formula & symmetry & system & method & remark & result & experiment \\
\hline
SrBe$_2$PAs (100) surface & I4mm & film 5.6 angstroms in thickness & SevenNet-l3i5 (machine-learned potential) & doubtful: the cells may differ in a second way, such as a distortion that only some of them made, so their differences needn't come from the stated change & surface energy 0.66 J/m² & - \\
LaRuIn$_4$ & - & (001)-oriented film, thickness ≈ 15 Å, indices referred to the ordered cell, Sn substituted for the outermost In & PBEsol & - & mean distance to the nearest neighbour 2.810 Å; height between the outermost atoms 12.60 Å; distance from a replaced site to the nearest atom of the rest of the film 2.838 Å & - \\
LaW$_2$Si$_2$C & P4/mmm & $\mathrm{Bi_{Si}}$, on 1 of 8 sublattice sites & LDA & doubtful: it includes the strain energy of another functional's geometry & substitution energy 2.32 eV & - \\
Au$_4$Ag$_3$In$_2$ & C2/m & - & PBEsol & - & lowest optical phonon at the zone centre (negative if imaginary) 43.39 cm⁻¹ & - \\
Hf$_2$ZrVSe$_8$ & P2/m & neutral $\mathrm{v_{Hf}}$ (site 1 of 2), 24 atoms per supercell & vdW-DF & - & density of states within about 0.4 eV of the Fermi level 0.478 states/eV per atom; net spin moment of the cell 0.023 μB; largest spin moment on one atom 0.458 μB & - \\
Ti$_2$C & I4$_1$/amd & $\mathrm{Gd_{Ti}}$, on 1 of 16 sublattice sites & r2SCAN & doubtful: it includes the strain energy of another functional's geometry & substitution energy 1.86 eV & - \\
Sr2MnS2F2 & P-4m2 & - & MS1 & - & calculated widest gap near the Fermi level 2.489 eV; calculated gap between filled and empty levels 2.489 eV & - \\
In$_5$P$_4$Sb & Imm2 & - & PBEsol & - & shear modulus (Hill average) 29.12 GPa; Young's modulus (Hill average) 75.21 GPa; Poisson's ratio (Hill average) 0.291; Vickers hardness (empirical estimate) 4.397 GPa; longitudinal speed of sound in a polycrystal 4.431 km/s; transverse speed of sound in a polycrystal 2.405 km/s & - \\
Y$_2$Pd$_{12}$BiSb & I4/mmm & - & PET-OMAD-S (machine-learned potential) & - & formation energy -0.61 eV per atom & - \\
Ta$_5$Pt (100) surface & C2/m & film 14.4 angstroms in thickness & HSE06 & - & calculated band gap 0.00 eV & - \\
RhPt & - & (10$\bar{1}$1)-oriented film, around 9 Å thick, {533} surface in the parent cubic setting, substitutional Ag on the outermost Pt sites & HSE06 & - & work function 4.58 eV & - \\
Ba$_6$PdAg$_5$ (010) surface & Cmmm & film 16.7 angstroms in thickness & r2SCAN & - & mean distance to the nearest neighbour 3.360 Å; distance between the film's outermost nuclei 14.22 Å; shortest distance between two atoms 3.241 Å & - \\
Na2SrCoO4 & I-4 & (100) surface, 11.4 Å film & r2SCAN & - & surface energy 0.80 J/m² & - \\
Sc$_4$SiSe$_3$ (100) surface & I4/mmm & film 13.5 angstroms in thickness & HSE06 & doubtful: it includes the strain energy of another functional's geometry & surface energy 0.62 J/m² & - \\
ZrS$_2$ & R$\bar{3}$m & two-dimensional (2D) nanosheet, 1 ML & vdW-DF3-opt1 & - & calculated band gap 1.04 eV & bulk ZrS2 (P-3m1): band gap 1.82 eV \\
A15 V$_3$Ir & - & $\mathrm{Rh_{Ir}}$, on 1 of 8 sublattice sites & PET-OMat-S (machine-learned potential) & - & substitution energy 0.73 eV & - \\
TaV$_5$W$_4$ (110) surface & P4/mmm & film 8.7 angstroms in thickness & HSE06 & - & work function 4.90 eV & - \\
Hf2ZrIn3 & Cmmm & (010) surface, 6.6 Å film & r2SCAN & - & mean distance to the nearest neighbour 3.087 Å; distance between the film's outermost nuclei 4.659 Å; shortest distance between two atoms 3.060 Å & - \\
MgLa$_2$O$_4$ (110) surface & Cmce & film 5.0 angstroms in thickness & PET-OMat-S (machine-learned potential) & - & surface energy 0.93 J/m² & - \\
BaCu$_2$O$_2$ & I4$_1$/amd & $\mathrm{Br_{O}}$, on 1 of 12 sublattice sites & r2SCAN & - & substitution energy 3.05 eV & - \\
SrAu$_2$AgGe & - & (010)-oriented film, thickness ≈ 9 Å, indexed as {100} in the underlying tetragonal cell, Pb substituted for the outermost Ge & SOGGA & - & density of states within about 0.2 eV of the Fermi level 0.524 states/eV per atom & - \\
Rb$_2$NiH$_4$ (100) surface & I4/mmm & film 11.7 angstroms in thickness & HSE06 & - & distance between the film's outermost nuclei 10.76 Å; shortest distance between two atoms 1.517 Å & - \\
Co$_2$Pt$_3$ (110) surface & I4/mmm & film 7.6 angstroms in thickness & HSE12s & - & density of states within about 0.2 eV of the Fermi level 0.248 states/eV per atom; spin polarisation near the Fermi level -5.12 %; largest spin moment on one atom 2.697 μB & - \\
SnReS4 & Pmma & sheet, 1 layer & LDA & - & density of states within about 0.2 eV of the Fermi level 0.410 states/eV per atom & - \\
Ba$_2$Ag$_4$SbAs$_3$ & P$\bar{4}$m2 & neutral $\mathrm{V_{Ag}}$ (site 3 of 3), 30 atoms per supercell & r2SCAN & - & mean outward shift of the defect site's first shell of neighbours -0.210 Å; largest shift of a host atom 0.343 Å & - \\
ZrTa3C4 & Pmmm & Ti substituting for Zr, 1 in 4 & r2SCAN & - & lattice constant a 3.179 Å; lattice constant b 4.493 Å; lattice constant c 6.370 Å; mean distance from the doped site to its 6 nearest neighbours 2.226 Å; change in volume per atom -1.375 % & - \\
MnFe$_5$Co$_6$ & Immm & neutral $\mathrm{Mn_{Co}}$ (next to 6 Fe and 2 Mn), 24 atoms per supercell & r2SCAN & - & mean outward shift of the defect site's first shell of neighbours 0.042 Å; largest shift of a host atom 0.050 Å & - \\
Ti$_2$Ag & I4/mmm & - & HSE06 & - & density of states within about 0.4 eV of the Fermi level 0.451 states/eV per atom & - \\
Cd$_6$Zn$_2$Se$_5$Te$_3$ & P3m1 & - & r2SCAN & - & lattice constant a 4.363 Å; lattice constant c 28.70 Å & - \\
FrRuF$_6$ & R$\bar{3}$m & - & DD-PBE0 & - & calculated widest gap near the Fermi level 7.104 eV; calculated gap between filled and empty levels 7.104 eV; largest spin moment on one atom 2.012 μB & - \\
LaY$_5$AsP$_5$ & P1 & - & PET-MAD-S 1.6 (machine-learned potential) & - & volume 24.0 Å³ per atom & - \\
Zr$_2$VC (11$\bar{2}$0) surface & P6$_3$/mmc & film 6.4 angstroms in thickness & PBEsol+DMFT & - & largest lasting moment of a d shell in the paramagnet 2.231 μB; largest instantaneous moment of a d shell 2.797 μB & - \\